compound; functional; remark; thermochemical threshold energy at 0 K [eV]
dissociative ionization of gaseous WF₂Cl₂ into WFCl₂ + F⁺ + 2 e⁻ by electron impact; ωB97M-V//ωB97X-D3(BJ); not checked against measurements; 22.46
dissociative ionization of gas-phase SnI₂ by electron impact to give SnI⁺ + I + 2e⁻; r2SCAN-D4//ωB97X-D3(BJ); not checked against measurements; 9.73
the gas-phase dissociative ionization e⁻ + SFCl → SCl + F⁺ + 2 e⁻; PBE0-D3(BJ)//ωB97X-D3(BJ); not checked against measurements; 20.86
the gas-phase ion-pair formation e⁻ + YCl2Br → YClBr⁺ + Cl⁻ + e⁻; ωB97M-V//ωB97X-D3(BJ); not checked against measurements; 8.31